## CaAg2TeS4 (Imma)
r2SCAN meta-GGA results
solar absorptance α_s (opaque): 53 %
visible transmittance T_vis at a film thickness of 10 nm: 23 %
spectral width of the indefinite-permittivity range: 0.00 eV
mean imaginary dielectric constant ε₂ due to interband transitions at wavelengths of 800 to 2500 nm: 11

## C15H6BrF4N (P-1)
r2SCAN+rVV10 shifted to the HSE06 gap results
refractive index extrapolated to infinite wavelength: 1.98
high-frequency dielectric constant ε_∞: 3.91
refractive index at 589 nm: 2.19
long-wavelength Δn: 0.958
double refraction for 589 nm light: 1.373
direct absorption edge (α = 1 μm⁻¹): 2.87 eV

## ScOsH5 (Cmcm)
r2SCAN meta-GGA results
formation energy: -0.37 eV atom⁻¹

## LiTaMo2O6 (R3)
r2SCAN+U results
magnetization M: 0.00 μ_B/atom

## LuTeBr (Pmmn)
r2SCAN+rVV10 results
average volume per atom: 32.9 Å³/atom

## VCrRu (Amm2)
r2SCAN meta-GGA results
C11: 356 GPa
C12: 102 GPa
C13: 105 GPa
C22: 346 GPa
C23: 120 GPa
C33: 335 GPa

## Cr3AsN (I4/mcm)
r2SCAN meta-GGA results
spectral reflectance R(λ) at 450 nm: 48 %
spectral reflectance R(λ) at 550 nm: 49 %
spectral reflectance R(λ) at 633 nm: 50 %
spectral reflectance R(λ) at 650 nm: 51 %

## Ni5CoBr12 (C2/m)
r2SCAN+U+rVV10 results
m_h* (∥ layers): 1.6 m_e
DOS effective mass m*_DOS (holes): 3.7 m_e
effective density of states in the valence band at 300 K: 1.8e+20 cm⁻³
VB1–VB2 splitting in the spin channel of the VBM: 0.00 eV
energy distance to the opposite-spin VBM: 0.05 eV

## SrAuGa (P-6m2)
r2SCAN meta-GGA results
mean Bader charge on strontium atoms: 1.41 e
mean Bader charge on gold atoms: -1.23 e
mean Bader charge on gallium atoms: -0.18 e

## SrP3N6H (P2_1/c)
r2SCAN meta-GGA results
mean Sr Bader volume: 18.1 Å3
mean P Bader volume: 3.4 Å3
mean N Bader volume: 16.3 Å3
mean H Bader volume: 2.5 Å3

## Pd8Au2Te (Immm)
r2SCAN meta-GGA results
formation energy: -0.11 eV atom⁻¹

## Na2SmAcTe4 (P2/m)
r2SCAN+rVV10 shifted to the HSE06 gap results
refractive index extrapolated to infinite wavelength: 2.56
high-frequency dielectric constant ε_∞: 6.56
refractive index at 589 nm: 2.88
long-wavelength Δn: 0.132
double refraction for 589 nm light: 0.222
direct absorption edge (α = 1 μm⁻¹): 2.70 eV

## Rb3TlPu2O9 (P-3m1)
r2SCAN shifted to the HSE06 gap results
computed blueshift of the absorption onset from the bandgap: 0.06 eV
direct absorption edge (α = 10 μm⁻¹): 2.10 eV
α_direct at λ = 589 nm: 12 per μm
theoretical maximum power conversion efficiency of a 0.5 μm thick solar cell from direct absorption: 24.6 %

## Ba2Cu2ZrSe5 (C2/m)
r2SCAN+rVV10 results
electron effective mass: 0.48 m_e

## Ba8PtGa2 (C2/m)
r2SCAN meta-GGA results
D(E_F) with spin-orbit interaction: 0.59 per eV per atom

## RbGdCuTe3 (Cmcm)
r2SCAN+rVV10 results
orbital-resolved DOS at E_F for Gd 5d (eV⁻¹ per Gd atom): 0.17
orbital-resolved DOS at E_F for Gd 4f (eV⁻¹ per Gd atom): 0.067
orbital-resolved DOS at E_F for Cu 3d (eV⁻¹ per Cu atom): 0.67
orbital-resolved DOS at E_F for Te 5s (eV⁻¹ per Te atom): 0.005
orbital-resolved DOS at E_F for Te 5p (eV⁻¹ per Te atom): 0.97

## TaVAl (Amm2)
r2SCAN meta-GGA results
formation energy: -0.26 eV atom⁻¹

## Pb2MnPuO6 (C2/m)
r2SCAN+U shifted to the HSE06 gap results
refractive index extrapolated to infinite wavelength: 2.38
high-frequency dielectric constant ε_∞: 5.65
refractive index at 589 nm: 2.49
long-wavelength Δn: 0.227
double refraction for 589 nm light: 0.258
Abbe's number: 13

## K3In3RuO8 (R-3m)
r2SCAN meta-GGA results
average volume per atom: 15.0 Å³/atom

## Li2CuCl3 (Imm2)
r2SCAN meta-GGA results
m_e*[100]: 0.42 m_e
conduction-band effective mass along c: 0.48 m_e
conduction-band effective mass along b: 0.49 m_e

## Zr2TiS6 (C2/m)
r2SCAN+rVV10 results
mean Bader charge on zirconium atoms: 2.17 e
mean Bader charge on titanium atoms: 1.88 e
mean Bader charge on sulfur atoms: -1.04 e

## FrP2IO8 (C2/m)
r2SCAN meta-GGA results
magnitude of the I quadrupole coupling constant: 233 MHz
I NQR frequency ν_NQR (highest line): 69.7 MHz

## Sc2Co2Si (C2/c)
r2SCAN meta-GGA results
orbital-resolved DOS at E_F for Sc 3d (eV⁻¹ per Sc atom): 0.48
orbital-resolved DOS at E_F for Co 3d (eV⁻¹ per Co atom): 0.35
orbital-resolved DOS at E_F for Si 3p (eV⁻¹ per Si atom): 0.20

## Cs3MoF6 (I4/mmm)
HSE06 hybrid DFT results
max abs(m) in Mo atomic spheres: 1.72 μ_B